DFT results

GGA-PBE predicts that ZnBeO₂ (Cm) has an energy of formation of -2.0 eV per atom.

Experiment gives AlP (F-43m) a formation enthalpy of -166.5 kJ/mol (single crystal, 298 K). PBE+D3(BJ) gives zinc-blende AlP (remark: doubtful: it includes the strain energy of another functional's geometry) an energy of formation of -0.6 eV per atom.

PBE+D3(BJ) predicts that CuSnO2 (P4mm) has an energy of formation of -0.8 eV per atom.

PW91 gives HgPdCs₂I₆ (I4/mmm) an energy of formation of -1.1 eV per atom.